trigonal CsRbTeF₆ (P3, #143) ((0001) plane strained biaxially by -1%) was studied in SevenNet-l3i5 (machine-learned potential), where its cell volume per atom equals 20 Å³ per atom.